wurtzite ZnO with S on 2.08% of the anion sites, stress-free, Zn48O47S cell, uniform polarization reversal through the layered hexagonal structure by HSE06 on r2SCAN+rVV10 geometries (remark: not checked against measurements) -> polarization switching barrier 138.7 meV per formula unit